First-principles data

We ran optB88-vdW//rev-vdW-DF2 on the reaction Ir(cod)* + O* → Ir(cyclo[CCH2CH2CHCHCH2CH2CH])* + OH* on Ir(111) (cod: 1,5-cyclooctadiene) (remark: the same calculation in rev-vdW-DF2 missed its lab check) and found that its activation barrier from the separately adsorbed reactants is 1.44 eV.
We ran r2SCAN+rVV10//rev-vdW-DF2 on the reaction H2* + O* → OH* + H* on Ru(10-15) precovered with 8.9 O per nm² (1.35 nm² cell) (remark: the same calculation in rev-vdW-DF2 missed its lab check on clean surfaces' barriers; the layer rearranges into a higher form than its reference, and a lower one may exist; the search may have missed a lower arrangement of the layer) and found that its activation barrier from the separately adsorbed reactants is 0.40 eV, its reverse activation barrier from the separately adsorbed products is 1.27 eV and its energy of the transition state less that on the clean surface, both relative to the gas is 1.23 eV.
When (CH3)3CNH2* + O* → CH3C(CH2)(CH3)NH2* + OH* on Mo(110) is calculated with rev-vdW-DF2 (remark: this method missed its lab check), the activation barrier from the separately adsorbed reactants is 1.45 eV.
When the reaction MoI4* + Si* → MoI3* + SiI* on Si-terminated hexagonal MoSi2(10-11) is calculated with RPBE//rev-vdW-DF2 (remark: the surface itself rearranges; a lower path, on which other bonds change too, may exist), the activation barrier from the separately adsorbed reactants is 0.85 eV.